Computed values

Fe on Ga's site with added H near the interface of Al2O3 on GaN(0001), interface 1 (Al<sub>2</sub>O<sub>3</sub> on Ga-polar GaN(0001)), 3.4 Å into the GaN | DFT-r2SCAN (remark: one site in one model; not checked against measurements) | hydrogen binding energy (> 0 if bound) relative to the interstitial 5.1 Å within GaN, E<sub>F</sub> at mid-gap of GaN: 0.39 eV | hydrogen binding energy (> 0 if bound) relative to the interstitial 5.1 Å within GaN, E<sub>F</sub> at the CBM of GaN: 1.35 eV
nitrogen-vacancy–hydrogen complex near the interface of Al<sub>2</sub>SiO<sub>5</sub>-capped GaN(0001), interface 2 (Al<sub>2</sub>SiO<sub>5</sub> on N-polar GaN(000-1)), 0.8 Å into the GaN | DFT-HSE06 (remark: one site in one model; includes a wider rearrangement of the stack; its depth differs with its charge; not checked against measurements) | hydrogen binding energy (> 0 if bound) relative to the interstitial 5.1 Å within GaN, E<sub>F</sub> at the CBM of GaN: 2.28 eV